Simulation summary

HSE06+D3(BJ) predicts that TaW3Se7Te (P3m1) has a computed energy gap of 0.00 eV.
PET-MAD-S 1.6+D3(BJ) (machine-learned potential) gives ZnSnCl6 (P-3) a bulk modulus B of 23 GPa.
r²SCAN+SOC predicts that TaHf2S2Se4 (Cm) has a computed energy gap of 0.00 eV.
SG4 gives CdHg3Zn3Te7 (R3m) (+2.4% biaxial strain in the (0001) plane, other dimensions held) a strain-induced change in total energy of 10.26 meV atom⁻¹ and an average in-plane stress (σ_xx + σ_yy)/2 (tensile > 0) of 2.145 GPa.
DFT (PBEsol) predicts that GaAlMn2 (P4/mmm) has a D(E) averaged from about 0.2 eV below to about 0.2 eV above E_F of 0.886 states/eV per atom, an average band velocity magnitude at E_F of 2.563 10⁵ m/s, an electron spin polarization in an energy window around E_F of -75.02 %, a maximum spin magnetic moment on a single atom of 1.818 Bohr magnetons and an orbital contribution to the magnetic moment of the most magnetic element of 0.032 Bohr magnetons.
DFT (PBEsol) predicts that inverse spinel nickel gallium oxide (Imma) has an energy at which optical absorption first reaches 10 per micrometre of 3.437 eV, a reflectivity R(λ = 589 nm) of 15.26 %, a RI at 589 nm of 2.252, an optical extinction coefficient at a wavelength of 589 nm of 0.232, a RI at 193 nm of 2.047 and an optical extinction coefficient at a wavelength of 193 nm of 0.782.
DFT-LDA gives Y2BiO2 (I4/mmm) (at 2.5 GPa) a D(E) averaged from about 0.2 eV below to about 0.2 eV above E_F of 0.117 states/eV per atom.
B1WC gives C6H16O4P2 (P-1) a computed energy gap of 4.85 eV.